ordered GeSe0.75Te0.25 (Pm), +1.6% strain along the [010] axis, no transverse cell relaxation
functional: r2SCAN+rVV10
remark: doubtful
electron band mass: 0.28 m0

C8H18N2O4 (C2/m)
functional: mTASK
remark: doubtful
electron band mass: 3.26 m0

carbon diselenide (P42/mnm)
functional: PBEsol+D3
remark: doubtful
electron band mass: 0.76 m0

C18H16S2 (P21/c), under 3 GPa
functional: PBEsol+D3
electron band mass: 2.27 m0

TlMgSbBr6 (P312), under 2 GPa
functional: GLLB-SC
electron band mass: 1.05 m0

Ba3AlO4F (I4/mcm)
functional: DFT-PBEsol
electron band mass: 0.90 m0

Al2PbZrO6 (R3)
functional: BLYP
electron band mass: 2.00 m0

PbSrInSbO6 (F-43m), lattice fixed to that of PbSrBiSbO6
functional: DFT-HSE06
electron band mass: 0.22 m0

Cd5Zn2Se7 (R3m), +1% biaxial strain in the (0001) plane
functional: DFT-r2SCAN
electron band mass: 0.10 m0

SrPS4 (P-1)
functional: DFT-HSE06
remark: doubtful
electron band mass: 1.80 m0

C22H14N2 (P21/c), under 2 GPa
functional: r2SCAN+D3(BJ)
remark: doubtful: the result may have an error that comes from the set-up or the analysis
electron band mass: 1.26 m0

LuGaO3 (Pm-3m)
functional: DFT-r2SCAN
electron band mass: 0.50 m0

B7N4P3 (I-4m2), +1% uniaxial strain along [100]
functional: DFT-r2SCAN
remark: doubtful
electron band mass: 0.36 m0

Cs5AuCl4 (C2/m)
functional: DFT-PBEsol
remark: doubtful
electron band mass: 1.10 m0

Pb3CdSnTe5 (R3m), +1.6% biaxial strain parallel to (0001), zero out-of-plane strain
functional: DFT-PBEsol
electron band mass: 0.12 m0

TlSbSeTe (R3m)
functional: DFT-HSE06
electron band mass: 0.12 m0

PbMn2Cl6 (P-31m)
functional: DFT-r2SCAN
remark: doubtful
electron band mass: 1.23 m0

BaPb2Te2Se (Immm), on the lattice of SrPb2Te2Se
functional: DFT-r2SCAN
electron band mass: 0.20 m0

NaH3NBr (P21)
functional: OFR2
electron band mass: 0.43 m0

CsRbNiH4 (I-4m2), on the lattice of CsRbPdH4
functional: DFT-HSE06
electron band mass: 0.71 m0

C22H24O4 (P-1)
functional: r2SCAN+D3(BJ)
remark: doubtful
electron band mass: 3.38 m0

calcium thiosilicate (P21/m)
functional: DFT-HSE06
electron band mass: 0.61 m0

Ba4Ti3O10 (I4/mmm)
functional: DFT-r2SCAN
electron band mass: 0.70 m0

LiAl2NbO6 (R3)
functional: DFT-r2SCAN
electron band mass: 2.47 m0

ordered Cs0.5Rb1.5S (P-4m2)
functional: LDA (VWN)
electron band mass: 0.32 m0

LiTiRhSn (F-43m), on the lattice of LiZrRhSn
functional: MGGAC
remark: doubtful
electron band mass: 1.81 m0

Li4HF3 (Pm-3m), +0.75% uniaxial strain parallel to [111]
functional: DFT (LDA)
remark: doubtful
electron band mass: 1.31 m0

ordered Zr0.25Ti0.75O2 (Pm), +2.4% strain along the [010] axis, no transverse cell relaxation
functional: DFT-r2SCAN
remark: doubtful
electron band mass: 3.98 m0

Ga3Se2S (P3m1)
functional: PBEsol+D3(BJ)
remark: doubtful
electron band mass: 0.14 m0

elemental chlorine (Cmce)
functional: HSE06+D3
electron band mass: 3.85 m0

C3H6N8 (P-1), -1% (001) biaxial strain
functional: r2SCAN+D3(BJ)
remark: doubtful
electron band mass: 4.06 m0

aluminium tetraoxycarbide (Cmc21)
functional: DFT-HSE06
electron band mass: 0.39 m0